DFT results

[optB88-vdW] austenite (elemental iron), Al_Fe defect, on 1 of 27 sublattice sites (remark: doubtful: it includes the strain energy of another functional's geometry): ΔE_sub = -1.31 eV
[SevenNet-l3i5 (machine-learned potential)] tetragonal Ba3In2O5Se (space group P4/mmm, no. 123), Bi_Se defect, on 1 of 4 sublattice sites: ΔE_sub = 2.58 eV
[HSE06] FePt2Ni (space group P4/mmm), In substituting for Ni, 1 in 8: ΔE_sub = 0.08 eV
[HSE06] orthorhombic LaCoPdSb2 (space group Cmme, no. 67), Ni_Co defect, on 1 of 6 sublattice sites: ΔE_sub = -0.87 eV
[rev-vdW-DF2] triclinic NbReS4 (space group P-1, no. 2), Ta_Nb defect, on 1 of 6 sublattice sites (remark: doubtful: it includes the strain energy of another functional's geometry): ΔE_sub = -0.20 eV
[LDA] A15 Nb3Ir, Bi_Nb defect, on 1 of 24 sublattice sites (remark: doubtful: it includes the strain energy of another functional's geometry): ΔE_sub = 1.83 eV
[HSE06] rhombohedral Y2VIr3 (space group R-3m, no. 166), Ta_V defect, on 1 of 4 sublattice sites: ΔE_sub = -0.22 eV
[r2SCAN] monoclinic Cu2CdGeS3Te (space group Cm, no. 8), Mn_Cu defect, on 1 of 8 sublattice sites: ΔE_sub = -0.15 eV
[LDA] Sn2OF5 (space group C2/m), Br substituting for O, 1 in 4 (remark: doubtful: it includes the strain energy of another functional's geometry): ΔE_sub = 4.39 eV
[PBEsol] stannite-type Cu2ZnSiTe4, Nb_Zn defect, on 1 of 4 sublattice sites: ΔE_sub = 2.10 eV
[PBEsol+D3(BJ)] monoclinic Cd3Hg3S2Te4 (space group Pm, no. 6), Cl_Te defect (site 2 of 4), on 1 of 8 sublattice sites (remark: doubtful: it includes the strain energy of another functional's geometry): ΔE_sub = -0.24 eV
[HSE06] trigonal Ba3ScSn2O9 (space group P-3m1, no. 164), Ti_Sn defect, on 1 of 6 sublattice sites (remark: doubtful: the cells may be in different spin or electronic states, so their differences needn't come from the stated change): ΔE_sub = -6.05 eV